Calculated properties

According to r²SCAN, a (110) slab of orthorhombic Al<sub>5</sub>Sb<sub>3</sub>Te<sub>3</sub> [No. 25] has an E<sub>surf</sub> of 0.58 J/m².
According to r²SCAN+rVV10, a (211) slab of cubic barium zirconate has an E<sub>surf</sub> of 1.64 J/m².